Simulation summary

Within r2SCAN meta-GGA, a Zn atom (bonded to 4 O; 3.27 Å from the defect) at an O vacancy holding one H (charge +1; as H on metal; the missing O was bonded to 2 In and 1 Ga; nearest metals Ga at 1.9 Å, In at 2.4 Å, In at 2.9 Å, Zn at 3.3 Å and Zn at 4.0 Å) in low-density amorphous InGaZnO₄ (4.75 g/cm³) (remark: not checked against measurements; a learned potential made the glass; without the cell's charged background, about 0.2 eV higher per unit of positive charge; with the core hole its sign may differ) is found to have an initial-state Zn 1s binding-energy shift (relative to its element's mean in the defect-free film) of 0.64 eV and an initial-state Zn 1s binding-energy shift (relative to the same atom without the defect) of 0.14 eV.